Calculated properties

HSE06 gives the Pb<sub>Al</sub> defect in a sheet of MgAl<sub>2</sub>H<sub>8</sub> (1 in 8) (remark: doubtful) an E<sub>vac</sub> − E<sub>CBM</sub> of 3.9 eV.
HSE06 predicts that the (001) gamma-SnF<sub>2</sub> surface (P4<sub>1</sub>2<sub>1</sub>2, no. 92) (10.3 Å film) (remark: doubtful: the step to a band edge, which was taken from another method's bands, may not hold here) has an E<sub>vac</sub> − E<sub>CBM</sub> of 2.2 eV.
PBEsol+D3 gives the (100) MgZn<sub>4</sub>S<sub>5</sub> surface (I-4, no. 82) (8.6 Å film) an E<sub>vac</sub> − E<sub>CBM</sub> of 4.1 eV.
PBE0@PBE gives the (11-20) surface of CdZnTe2 (P3m1) (6.6 Å film) an E<sub>vac</sub> − E<sub>CBM</sub> of 2.9 eV.